Computed values

TaF5 adsorbed on bare Ir(111), coverage 0.98 per nm², intact
functional: rev-vdW-DF2
shortest bond from adsorbate Ta to surface Ir: 2.79 Å